As3B4GaPSb (#1), at 6 GPa / mTASK / computed minimum direct band gap 2.282 eV